r2SCAN on r2SCAN+rVV10 geometries run on free-standing (100) slab of antipolar orthorhombic (Pbca) Hf₀.₅Zr₀.₅O₂ with 6 cation layers, indexing cell: 10.0 × 5.2 × 5.1 Å, cation order: alternating Hf/Zr planes, NH₃ coverage: 2 per 27 Å² cell on each face (remark: not checked against measurements) finished: specific surface energy (mean of both faces, relative to the crystal and free NH3 at 0 K) = 0.51 J/m², energy above the monoclinic bulk (space group P21/c), with NH₃ referenced to the free molecule at 0 K = 182.6 meV per cation, energy of the parent bulk crystal relative to the bulk monoclinic (P21/c) phase = 40.9 meV per cation
one-shot HSE06 on r2SCAN+rVV10 orbitals and geometries run on unsupported (111) nanosheet comprising 2 cationic layers of orthorhombic Pbcn-HfO₂, indices based on a 4.9 × 5.7 × 5.2 Å unit cell, bare surfaces (remark: not checked against measurements; it may have no barrier to the lower form; only metastable) finished: specific surface energy (mean of both faces) = 1.33 J/m², energy difference E − E_m (m: bulk monoclinic P21/c phase) = 1066.5 meV per cation